1. Ba2LaO6Ta [R-3, no. 148]: r²SCAN lattice constant a 6.156 angstrom, c 14.80 angstrom, calculated density 7.079 g/cm^3, nearest-neighbor distance averaged over all atoms 2.184 angstrom, average distance from Ba to its 3 nearest neighbors 2.717 angstrom
2. Mn3Nb2V [P4/mmm, no. 123]: r²SCAN lattice constant a 2.989 angstrom, c 8.980 angstrom, calculated density 8.312 g/cm^3, nearest-neighbor distance averaged over all atoms 2.575 angstrom, shortest Mn nearest-neighbour distance 2.534 angstrom, longest Mn bond length in the first coordination shell 3.092 angstrom
3. HfSe2SnTe2 [C2/m, no. 12]: rVV10 lattice constant a 14.46 angstrom, cell length b 3.930 angstrom, c 7.309 angstrom, calculated density 6.558 g/cm^3, nearest-neighbor distance averaged over all atoms 2.840 angstrom, β (conventional cell) 120.0 °
4. CuAl3P2Se2 [P-4m2]: r²SCAN lattice constant a 3.892 angstrom, c 11.12 angstrom, calculated density 3.591 g/cm^3, nearest-neighbor distance averaged over all atoms 2.384 angstrom, shortest P nearest-neighbour distance 2.369 angstrom, longest P bond length in the first coordination shell 2.377 angstrom
5. InGaS2 [I4/mcm]: r²SCAN lattice constant a 7.891 angstrom, c 5.909 angstrom, calculated density 4.489 g/cm^3, nearest-neighbor distance averaged over all atoms 2.451 angstrom
6. Cd3MgSe4 [C2/m, no. 12]: r²SCAN lattice constant a 13.22 angstrom, cell length b 3.986 angstrom, c 6.909 angstrom, calculated density 6.273 g/cm^3, nearest-neighbor distance averaged over all atoms 2.795 angstrom, β (conventional cell) 99.98 °
7. C2Ge6Si7Sn [Imm2, no. 44]: r²SCAN lattice constant a 7.538 angstrom, cell length b 7.585 angstrom, c 10.65 angstrom, calculated density 4.228 g/cm^3, nearest-neighbor distance averaged over all atoms 2.200 angstrom
8. ZnIn2SnO6 [R3], +2.4% uniaxial strain along [0001]: r²SCAN lattice constant a 5.369 angstrom, c 14.67 angstrom, calculated density 6.933 g/cm^3, nearest-neighbor distance averaged over all atoms 2.054 angstrom, shortest Zn nearest-neighbour distance 2.030 angstrom, longest Zn bond length in the first coordination shell 2.030 angstrom
9. C2H3AgClN [P21/m, no. 11]: r²SCAN+D3(BJ) lattice constant a 3.761 angstrom, cell length b 6.225 angstrom, c 9.082 angstrom, calculated density 2.899 g/cm^3, nearest-neighbor distance averaged over all atoms 1.387 angstrom, β (conventional cell) 96.66 °
10. MgSe2TeZn2 [Cmc21, no. 36]: r²SCAN lattice constant a 4.180 angstrom, cell length b 21.66 angstrom, c 6.857 angstrom, calculated density 4.715 g/cm^3, nearest-neighbor distance averaged over all atoms 2.512 angstrom
11. AgO2Sr [P4/mmm, no. 123]: r²SCAN lattice constant a 4.202 angstrom, c 3.366 angstrom, calculated density 6.357 g/cm^3, nearest-neighbor distance averaged over all atoms 2.249 angstrom
12. BaIn2Pt2 [I4/mmm, no. 139], at 3 gigapascals: r²SCAN lattice constant a 4.498 angstrom, c 11.61 angstrom, calculated density 10.71 g/cm^3, nearest-neighbor distance averaged over all atoms 2.855 angstrom, In-site bond length averaged over the 4 nearest neighbours 2.741 angstrom
13. BKO2 [I-42d, no. 122]: r²SCAN lattice constant a 4.853 angstrom, c 6.796 angstrom, calculated density 3.400 g/cm^3, nearest-neighbor distance averaged over all atoms 1.789 angstrom, average distance from K to its 26 nearest neighbors 3.011 angstrom; vs observed: BKO2 (R-3c): density 2.3 g/cm³ (298 K)
14. Cd3GaIn2P3Se3 [Cm, no. 8]: HSE lattice constant a 7.208 angstrom, cell length b 12.49 angstrom, c 7.367 angstrom, calculated density 5.119 g/cm^3, nearest-neighbor distance averaged over all atoms 2.509 angstrom, β (conventional cell) 109.0 °
15. GaInSe2 [C2/c, no. 15]: HSE lattice constant a 10.37 angstrom, cell length b 8.493 angstrom, c 6.279 angstrom, calculated density 5.107 g/cm^3, nearest-neighbor distance averaged over all atoms 2.593 angstrom, β (conventional cell) 126.3 °
16. Ba3Lu4O9 [R32, no. 155]: HSE lattice constant a 6.007 angstrom, c 24.97 angstrom, calculated density 8.018 g/cm^3, nearest-neighbor distance averaged over all atoms 2.275 angstrom
17. Al3Cu3NbTa [P4mm, no. 99], -1.5% (001) biaxial strain: r²SCAN lattice constant a 3.787 angstrom, c 8.050 angstrom, calculated density 7.844 g/cm^3, nearest-neighbor distance averaged over all atoms 2.623 angstrom, shortest Cu nearest-neighbour distance 2.552 angstrom, longest Cu bond length in the first coordination shell 2.940 angstrom
18. AlB2N3 [I-4m2], at 3 GPa: r²SCAN lattice constant a 2.703 angstrom, c 11.86 angstrom, calculated density 3.473 g/cm^3, nearest-neighbor distance averaged over all atoms 1.643 angstrom, shortest N nearest-neighbour distance 1.607 angstrom, longest N bond length in the first coordination shell 1.615 angstrom
19. B2S4Sr [Cccm, no. 66]: r²SCAN lattice constant a 5.201 angstrom, cell length b 10.26 angstrom, c 10.29 angstrom, calculated density 2.872 g/cm^3, nearest-neighbor distance averaged over all atoms 2.095 angstrom
20. NiAs-type BaO [P63/mmc, no. 194], uniaxial strain ∥ [1-100]: -1.2%: r²SCAN lattice constant a 3.759 angstrom, c 6.624 angstrom, calculated density 6.223 g/cm^3, nearest-neighbor distance averaged over all atoms 2.722 angstrom, shortest Ba nearest-neighbour distance 2.722 angstrom, longest Ba bond length in the first coordination shell 2.746 angstrom; vs observed: unstrained BaO (Fm-3m): density 5.992 g/cm³
21. GaSb [P42/mnm]: HSE lattice constant a 7.505 angstrom, c 4.345 angstrom, calculated density 5.197 g/cm^3, nearest-neighbor distance averaged over all atoms 2.647 angstrom; vs observed: GaSb (F-43m): density 5.619 g/cm³ (single crystal, 293 K)
22. AlInSTe [Pm, no. 6]: GGA-PBEsol lattice constant a 4.690 angstrom, cell length b 4.039 angstrom, c 10.78 angstrom, calculated density 4.904 g/cm^3, nearest-neighbor distance averaged over all atoms 2.546 angstrom, β (conventional cell) 90.91 °
23. AgAl6Cu [Fm-3m, no. 225]: r²SCAN lattice constant a 7.937 angstrom, calculated density 4.428 g/cm^3, nearest-neighbor distance averaged over all atoms 2.806 angstrom
24. AgCsK2O2 [I4/mmm, no. 139]: r²SCAN lattice constant a 5.366 angstrom, c 9.934 angstrom, calculated density 4.075 g/cm^3, nearest-neighbor distance averaged over all atoms 2.405 angstrom
25. Cd4S2SeTe [R3m], -0.75% uniaxial strain along [1-100]: r²SCAN lattice constant a 4.297 angstrom, c 42.48 angstrom, calculated density 5.254 g/cm^3, nearest-neighbor distance averaged over all atoms 2.603 angstrom, shortest Cd nearest-neighbour distance 2.533 angstrom, longest Cd bond length in the first coordination shell 2.822 angstrom
26. ReB2-type RuB2 [P63/mmc]: r²SCAN lattice constant a 2.912 angstrom, c 7.246 angstrom, calculated density 7.660 g/cm^3, nearest-neighbor distance averaged over all atoms 1.962 angstrom, shortest Ru nearest-neighbour distance 2.194 angstrom, longest Ru bond length in the first coordination shell 2.206 angstrom; vs observed: RuB2 (Pmmn): density 7.567 g/cm³ (X-ray)
27. CdPbSe4Sn2 [P2/m, no. 10], uniaxial strain ∥ [100]: -0.75%: r²SCAN lattice constant a 7.246 angstrom, cell length b 4.242 angstrom, c 7.370 angstrom, calculated density 6.785 g/cm^3, nearest-neighbor distance averaged over all atoms 2.952 angstrom, shortest Sn nearest-neighbour distance 2.949 angstrom
28. ClH2HgN [Pmma, no. 51], uniaxial strain ∥ [010]: +1%: HSE06+D3 lattice constant a 6.785 angstrom, cell length b 4.429 angstrom, c 5.045 angstrom, calculated density 5.522 g/cm^3, nearest-neighbor distance averaged over all atoms 1.489 angstrom, shortest Hg nearest-neighbour distance 2.085 angstrom; vs observed: unstrained ClH2HgN (phase not stated): density 5.7 g/cm³ (293 K)
29. CGe6Si [P3m1, no. 156], -1.5% (0001) biaxial strain: r²SCAN lattice constant a 3.756 angstrom, c 12.61 angstrom, calculated density 5.132 g/cm^3, nearest-neighbor distance averaged over all atoms 2.248 angstrom, shortest Si nearest-neighbour distance 2.334 angstrom, longest Si bond length in the first coordination shell 2.382 angstrom
30. BaCaMg [I4mm], +1% biaxial strain in the (110) plane: r²SCAN lattice constant a 4.195 angstrom, c 14.64 angstrom, calculated density 2.600 g/cm^3, nearest-neighbor distance averaged over all atoms 3.549 angstrom, shortest Ba nearest-neighbour distance 3.787 angstrom, longest Ba bond length in the first coordination shell 4.365 angstrom
31. HgNa2S4Si [I-42m, no. 121], uniaxial strain ∥ [110]: -4.5%: HSE lattice constant a 5.421 angstrom, c 12.97 angstrom, calculated density 3.515 g/cm^3, nearest-neighbor distance averaged over all atoms 2.324 angstrom, shortest Na nearest-neighbour distance 2.714 angstrom, longest Na bond length in the first coordination shell 2.714 angstrom
32. GaLiO4Zn2 [I-42m, no. 121]: r²SCAN lattice constant a 4.515 angstrom, c 8.894 angstrom, calculated density 4.971 g/cm^3, nearest-neighbor distance averaged over all atoms 1.904 angstrom